Within revPBE, tetragonal CdSbGaS4 [I-4, No. 82] is found to have a calculated smallest direct gap of 1.431 eV.